## a-Si0.61Y0.39O1.8
HSE06 results
remark: a learned potential made the glass
calculated band gap including tail states: 5.84 eV